Simulation summary

Compound & Space group & Case & Theory & Remark & Result \\
\hline
monoclinic YSc$_3$InN$_5$ & Cm & +2% equibiaxial strain in (010) & DFT-PBEsol & - & average volume per atom 12.5 Å^3/atom \\
cubic AuGa$_3$ & Pm$\bar{3}$n & - & DFT-r2SCAN & doubtful & density of states within about 0.2 eV of the Fermi energy 0.407 states/eV per atom \\